When gaseous BiBr (name: bismuth monobromide) is calculated with ωB97M-V without VV10//ωB97X-D3(BJ) (remark: not checked against measurements), the α_iso (static, electronic) is 10.4 Å³.
We ran r2SCAN-D4//ωB97X-D3(BJ) on gaseous ZnPh2 (name: diphenylzinc) (remark: not checked against measurements; an electronic state is unsure) and found that its vertical IE is 8.30 eV.
We ran ωB97X-D3(BJ) on gaseous In(EtCp)Me⁺ (singlet, cation of: (ethylcyclopentadienyl)(methyl)indium) and found that its distance from the In centre to the nearest ligand C atom is 2.091 Å, its longest centre–ligand distance r_max(In–C) is 2.381 Å and its C-In-EtCp angle is 175 degrees.
We ran LAK on GaPdSc in Pnma (after r2SCAN structural relaxation, unit cell with b < a < c) and found that its specific Sharvin conductance, (001) plane is 0.415 ×10¹⁵ S/m², its specific Sharvin conductance, (100) plane is 0.658 ×10¹⁵ S/m², its specific Sharvin conductance, (010) plane is 0.535 ×10¹⁵ S/m², its specific Sharvin conductance, (110) plane is 0.624 ×10¹⁵ S/m², its specific Sharvin conductance, (101) plane is 0.614 ×10¹⁵ S/m² and its specific Sharvin conductance, (011) plane is 0.510 ×10¹⁵ S/m².
When a ferroelectric o-phase (Pca21) Hf0.5Zr0.5O2 (001) layer between two grounded Ti-terminated TiN (111) contacts (8 cation planes thick, ordered alloy, rock-salt TiN strained to fit the film, abrupt single-domain model, polarization counted from cubic fluorite, with 1/6 O added for each outermost cation at its top interface, polarized toward the top interface, planes counted from the interface that the polarization points away from) is calculated with r2SCAN+rVV10 (remark: not checked against measurements), the mean net Bader charge on the cations of cation layer 7 is 2.54 e and the mean net Bader charge on the cations of cation layer 8 is 1.96 e.
We ran LDA on wurtzite GaN with Mg on 25% of the cation sites and Nb on 12.5% of the cation sites (stress-free, one quasi-random Ga30Mg12Nb6N48 cell, single domain) (remark: not checked against measurements) and found that its second-order elastic constant C11 is 282 GPa, its second-order elastic constant C12 is 127 GPa, its second-order elastic constant C13 is 106 GPa, its second-order elastic constant C33 is 257 GPa and its second-order elastic constant C44 is 72 GPa.
We ran r2SCAN+rVV10 on zinc blende AlN with Mg on 8.33% of the cation sites and Ti on 8.33% of the cation sites (stress-free, one quasi-random Al40Mg4Ti4N48 cell) (remark: not checked against measurements) and found that its relative energy with respect to the wurtzite phase is 43.5 meV per formula unit.
When Si substituting for Cu at the metastable form of the Σ5 (310)[001] symmetric tilt grain boundary in θ-CuAl2 (substituting on the most open Cu site, one solute atom per 0.91 nm²) is calculated with r2SCAN (remark: not checked against measurements), the E_seg vs. substitutional solute in bulk CuAl2 (E_seg < 0: segregation favored) is -0.12 eV.